rev-vdW-DF2//r2SCAN+rVV10 predicts that methanesulfonic acid adsorbed on methylated amorphous SiO2 (a model of SiOCH), with 2.8 Si-CH3 and 1.4 OH per nm² (1.45 nm² cell) (remark: not checked against measurements; one patch of a glass that a learned potential made; the slab may have a lower form) has a molecular adsorption energy (negative if bound) of -0.91 eV.
rev-vdW-DF2//r2SCAN+rVV10 predicts that 1-hexyne adsorbed on bare W(110) (1.13 nm² cell) (remark: this method missed its lab check on desorption) has a molecular adsorption energy (negative if bound) of -4.61 eV.